Simulation summary

LDA predicts that NaLi2Cu3Cl6 (space group P31m, trigonal) (remark: doubtful: it includes the strain energy of another functional's geometry) has a LiCuCl2–NaCuCl2 mixing energy (P3m1 endmembers as reference) of -22.11 meV/atom.